Computed values

Compound  Space group  Theory  Largest coupling of a longitudinal thickness vibration [%]  Largest longitudinal piezoelectric strain coefficient [pC/N]  Largest longitudinal piezoelectric stress coefficient [C/m²]  Largest transverse coefficient e31,f of a clamped film [C/m²]  Largest longitudinal piezoelectric voltage coefficient [mV m/N]  Largest harvesting figure e31,f²/ε [GPa]
Li₂MgBr₄  Pmn2₁, no. 31  r²SCAN  6.9  16.5  0.26  0.19  355.0  0.9